DFT results

orthorhombic Nb2TiCN2 (Imm2) | LAK | calculated bandgap energy: 0.00 eV
Mg3Zn2Cd3Se8 (Pm) | GGA-PBE | calculated bandgap energy: 1.20 eV
monoclinic Sb2Se3 (C2/m) | HSE03 (remark: doubtful: the step to a band edge, which was taken from another method's bands, may not hold here) | calculated bandgap energy: 0.41 eV [experimental value: Sb2Se3 (Pnma): band gap = 1.2 eV (300 K)]
tetragonal FeMnVTi (P4mm), under 2.5 GPa | LAK | calculated bandgap energy: 0.00 eV